formula & symmetry & functional & remark & resistivity from phonons at 300 K (in the basal plane) [μΩ cm] & resistivity from phonons at 300 K (along c) [μΩ cm] & electron-phonon coupling constant λ & electrons' mean free path at 300 K [nm] \\
\hline
Al1 Ba2 Zn1 & R3m, rhombohedral & r²SCAN & - & 95.98 & 204.7 & 0.699 & 2.913 \\
Ta3TiV2N6 & P-6 & r²SCAN & - & 26.80 & 23.89 & 0.294 & 11.00 \\
N5 Nb4 V1 & P-6m2, hexagonal & GGA-PBEsol & doubtful & 26.60 & 57.46 & 0.106 & 18.04 \\
B2 Ru1 Ti2 & P4/mbm, tetragonal & r²SCAN & doubtful & 40.44 & 18.61 & 0.166 & 18.75 \\